* BaSrZnTeO6 (F-43m), bands: hse06, direction: fastest, kelvin: 300, field: 100, length: 50: ensemble Monte Carlo (on r²SCAN's valleys corrected by HSE06) (remark: with imaginary phonons left out) electron vd,max 2.30 10⁷ cm/s, electric field to reach 90% of the maximum electron drift velocity 330 kV/cm, v_drift (electrons, F = 100 kV/cm) 0.95 10⁷ cm/s, average electron energy at 100 kV/cm 0.052 eV, mean electron velocity over the first 50 nm of travel (E = 100 kV/cm) 0.91 10⁷ cm/s, electron drift mobility in the field direction from Monte Carlo simulation 130 cm2/V·s
* alpha-Ga2O3 (R-3c), bands: hse06, direction: fastest, kelvin: 300, field: 100, length: 50: ensemble Monte Carlo (on r²SCAN's valleys corrected by HSE06) electron vd,max 2.74 10⁷ cm/s, electric field to reach 90% of the maximum electron drift velocity 340 kV/cm, field E_peak of maximum electron drift velocity 450 kV/cm, (v_peak − vd(2E_peak))/v_peak for electrons 31 %, v_drift (electrons, F = 100 kV/cm) 1.46 10⁷ cm/s, average electron energy at 100 kV/cm 0.060 eV